Calculated properties

| Crystal | Case | Method | Remark | Result |
|---|---|---|---|---|
| NH2/NH-terminated β-Si3N4(0001) (6.0 NH2 nm⁻², 6.0 NH nm⁻²) | gain peak (mostly the scissor of NH2 bonded to Si) in the infrared difference spectrum (after less before, reacting groups only, field normal to the surface, 20 cm-1 line width) of the step Ru(chd)(CO)3 → Ru(chd)(CO)2* + CO (chd = 1,3-cyclohexadiene), 1.5 nm² per periodic cell | r2SCAN+rVV10 | not checked against measurements; the product may have lower forms | IR intensity gain per cell, expressed as a single line of equal peak height 21 km/mol |
| gas-phase dissociative electron attachment e⁻ + SeMe(NEt2) → SeMe + NEt2⁻ | - | CCSD(T)//ωB97X-D3(BJ) | not checked against measurements | minimum energy thermochemically required for the reaction at 0 K 1.33 eV |
| a-InGaZnO (In:Ga:Zn = 1:2:1) | Zn atom (with a share of the trapped electrons; neighbours O at 2.06 and 2.06 Å; nearest metal Ga at 2.95 Å; 4.62 Å from the defect) at an O vacancy holding one H (charge -1; as H on metal; the missing O was bonded to 2 In, 1 Ga and 1 Zn; nearest metals Zn at 1.9 Å, In at 2.3 Å, In at 2.3 Å, Ga at 2.5 Å and In at 3.4 Å) | LAK on r2SCAN geometries | such values missed their lab check; a learned potential made the glass; it may ionize in a larger cell; metals trap two of the electrons, and in HSE06 such forms are almost never as stable as charge +1 | ⁶⁷Zn NQCC (C_Q) 29.6 MHz; quadrupole asymmetry parameter η 0.26 |
| the reaction Ru(acac)2(CO)2* → Ru(acac)(CO)2* + acac* on Ru(10-15) precovered with 1.2 acac per nm² | 1.69 nm² cell, acac: acetylacetonate | r2SCAN+rVV10//rev-vdW-DF2 | the same calculation in rev-vdW-DF2 missed its lab check on clean surfaces' barriers; DFT didn't follow the whole path | Ea from the adsorbed reactant 0.68 eV; saddle-point energy with respect to the gaseous reactant -3.18 eV |